Simulation summary

crystal & symmetry & system & theory & result \\
\hline
(C6H13N2)(H2AsO4)·H2O & P-1 & - & derived from HSE06, and from the study of self-trapping (r²SCAN+rVV10, with the carrier's self-interaction removed), with any spin-orbit correction & calculated separation of the self-trapped hole level from the CBM (any SOC correction included in the gap) 2.91 eV \\
Zr9O2N4 & P-3c1 & (10-12) surface & GGA-PBEsol & WF 3.07 eV \\